Computed values

| compound | space group | case | method | result | experiment |
|---|---|---|---|---|---|
| manganese diselenide | Pa-3, cubic | spins alternating (001) planes | LDA | D(E) averaged from about 0.4 eV below to about 0.4 eV above E_F 0.867 states/eV per atom; maximum spin magnetic moment on a single atom 1.797 μ_B | MnSe2 (cubic, Pa-3): ordered moment 5 μB (for Mn, 4.2 K) |
| W4AlS8 | F-43m, cubic | - | PBEsol | D(E) averaged from about 0.4 eV below to about 0.4 eV above E_F 0.508 states/eV per atom | - |
| Mg3Ru2 | P4132, cubic | +0.5% biaxial strain in the (001) plane | PBE | D(E) averaged from about 0.4 eV below to about 0.4 eV above E_F 0.531 states/eV per atom; strain energy per atom 0.379 meV per atom; mean in-plane normal stress in the tension-positive convention 0.811 GPa | - |
| In2GaTe2S2 | Pm, monoclinic | +3% uniaxial strain along [100], other dimensions held | r²SCAN | D(E) averaged from about 0.4 eV below to about 0.4 eV above E_F 0.236 states/eV per atom | - |